La₃MgPd₁₂ [P4/mmm]; r2SCAN; average volume of lanthanum atoms by Bader partitioning 18.0 Å3; average volume of magnesium atoms by Bader partitioning 5.6 Å3; average volume of palladium atoms by Bader partitioning 18.7 Å3
BiO₅PV [P1̄]; r²SCAN+U; magnetic moment 0.00 μB per atom
La2PtGa10 [I4/mmm]; r2SCAN; average volume of lanthanum atoms by Bader partitioning 23.2 Å3; average volume of platinum atoms by Bader partitioning 23.2 Å3; average volume of gallium atoms by Bader partitioning 18.5 Å3
Au₁₂Cu₆Ni [R3̄]; r2SCAN; DOS at the Fermi level (SOC included) 0.34 per eV per atom
Br₉Cs₃Cu₂Sr [P3̄m1]; r²SCAN+rVV10; enthalpy of formation -1.46 eV per atom
Ag7ScF12 [R-3]; r2SCAN; mean atomic volume 14.8 Å3/atom
tantalum [P6₃/mmc]; r2SCAN; Ta 5d partial density of states at the Fermi level per eV per Ta atom 0.37
zinc selenide [P6₃mc]; r2SCAN; elastic stiffness constant C11 108 GPa; elastic stiffness constant C12 49.3 GPa; elastic stiffness constant C13 37.5 GPa; elastic stiffness constant C33 122 GPa; elastic stiffness constant C44 25.9 GPa
ordered Hg₀.₇₅Zn₀.₂₅Se [I4̄2m]; r²SCAN+rVV10; solar absorptance αs (opaque) 70 %; luminous transmittance T_lum for a 10 nm thin film 49 %; hyperbolic window width 0.00 eV; average interband ε₂ between 800 and 2500 nm 3.1
S₅SnSr₂ [P2₁2₁2]; r2SCAN; mean atomic volume 23.8 Å3/atom
Ni2PdPt2 [C2/m]; r2SCAN; elastic stiffness constant C46 -9.8 GPa
In₂Nb₂Ru₃ [R3̄m]; r2SCAN; mean atomic volume 17.8 Å3/atom
AsPd₆Zn₂ [P4₂/mnm]; r2SCAN; As 4p orbital occupancy per atom 3.4; mean energy of the filled arsenic 4p states measured from the Fermi level -5.38 eV
AsCa₂MgP [Cmc2₁]; r2SCAN; shear elastic modulus 33.8 GPa; Young modulus 83.1 GPa; Poisson ratio (ν) 0.23; calculated density 2.85 g/cm^3; bulk modulus 49.9 GPa; AU 0.27
FPb₃Sr₅ [I4/mcm]; r2SCAN; magnetic moment 0.10 μB per atom
AuNSc₂Y [P4/mmm]; r2SCAN; distance between the nearest scandium and nitrogen atoms 2.19 Å; distance between the nearest yttrium and nitrogen atoms 2.39 Å; distance between the nearest yttrium and gold atoms 3.10 Å